Simulation summary

Crystal	Case	Theory	Remark	Quadrupole interaction constant C_Q of the ⁷¹Ga nucleus [MHz]	Electric-field-gradient (EFG) asymmetry η
InGaZnO₄ quenched into the amorphous state at 270 K ps⁻¹	Ga atom (bonded to 4 O at 1.84 to 1.87 Å) (the lower in coupling of 2 such), defect-free, quenched sample 2	r²SCAN	such values missed their lab check; a learned potential made the glass	-9.5	0.40